compound  system  method  remark  result
HCl adsorbed on Al/Ni-terminated NiAl(110) precovered with 12.8 H per nm²  0.94 nm² cell  r2SCAN+rVV10//rev-vdW-DF2  the same calculation in rev-vdW-DF2 missed its lab check on clean surfaces  ΔE_ads (negative for stable adsorption) -0.25 eV; weakening of adsorption relative to the clean surface (positive if weaker) -0.02 eV
HF adsorbate on Al/Cu-terminated η2-CuAl(001) slab (axes b < c < a)  -  r2SCAN+rVV10//rev-vdW-DF2  the same calculation in rev-vdW-DF2 missed its lab check  ΔE_ads (negative for stable adsorption) -0.51 eV
WF6 adsorbed on bare zinc-blende ZnS(110)  coverage 0.82 per nm², intact  ωB97M-V//r2SCAN+rVV10  the same calculation in r2SCAN+rVV10 missed its lab check  binding energy to the surface (negative if bound) -0.41 eV
RuF5 on I-precovered (4.1 I/nm²) Ru/Si-terminated CsCl-type RuSi(110)  0.97 nm² surface supercell  r2SCAN+rVV10//rev-vdW-DF2  the same calculation in rev-vdW-DF2 missed its lab check on clean surfaces; the surface itself rearranges; an adsorbed state may be short-lived; it may split as it lands  ΔE_ads (negative for stable adsorption) -3.16 eV; weakening of adsorption relative to the clean surface (positive if weaker) 1.38 eV
CH3OH* on Ru(10-15) bearing 2.4 pre-adsorbed N,N′-dimethylacetamidinate (Me-amd) ligands per nm²  1.69 nm² cell, Me-amd: N,N'-dimethylacetamidinate  r2SCAN+rVV10//rev-vdW-DF2  the same calculation in rev-vdW-DF2 missed its lab check on clean surfaces  ΔE_ads (negative for stable adsorption) -0.84 eV
CO on O-precovered Rh(111) (11.9 O/nm²)  1.01 nm² surface supercell  optB88-vdW//rev-vdW-DF2  the same calculation in rev-vdW-DF2 missed its lab check on clean surfaces  ΔE_ads (negative for stable adsorption) -1.46 eV; weakening of adsorption relative to the clean surface (positive if weaker) 0.54 eV
Ru(tmm)(CO)3 adsorbed on Al-terminated RuAl(100) precovered with 22.3 Ru per nm²  1.61 nm² cell, tmm: trimethylenemethane  optB88-vdW//rev-vdW-DF2  the same calculation in rev-vdW-DF2 missed its lab check on clean surfaces; an adsorbed state may be short-lived; it may split as it lands; the search may have missed a lower arrangement of the layer  ΔE_ads (negative for stable adsorption) -5.25 eV
N2H4 adsorbed on bare TiN(111), ending in Ti  coverage 1.08 per nm², intact  r2SCAN+rVV10  this method missed its lab check; the slab's magnetism is unchecked; the slab's magnetism is probably much exaggerated; at best metastable, as a reacted form is lower in r2SCAN+rVV10  binding energy to the surface (negative if bound) -1.83 eV
HCl on Cl-precovered Mo(321) (7.2 Cl/nm²)  1.11 nm² surface supercell  RPBE//rev-vdW-DF2  the same calculation in rev-vdW-DF2 missed its lab check on clean surfaces  ΔE_ads (negative for stable adsorption) 0.12 eV
clean In0.5Ga0.5As(110) with adsorbed Mo(CO)6  adsorbed as the whole molecule, 0.69 per square nanometre  rev-vdW-DF2//r2SCAN+rVV10  the same calculation in r2SCAN+rVV10 missed its lab check; the alloy is an ordered stand-in  binding energy to the surface (negative if bound) -0.41 eV
EtOH adsorbed on fluorinated α-Al2O3(0001), with 5.1 terminal F and 5.1 bridging F per nm²  adsorbed as the whole molecule, 0.73 per square nanometre  r2SCAN+rVV10  not checked against measurements; a bond of the surface opens  binding energy to the surface (negative if bound) -1.72 eV
SiH3N(CH3)2/Si-terminated Mo3Si(110) with an Mo precoverage of 17.7 nm⁻²  1.35 nm² surface supercell  r2SCAN+rVV10//rev-vdW-DF2  the same calculation in rev-vdW-DF2 missed its lab check on clean surfaces; it may split as it lands  ΔE_ads (negative for stable adsorption) -3.90 eV; weakening of adsorption relative to the clean surface (positive if weaker) -1.44 eV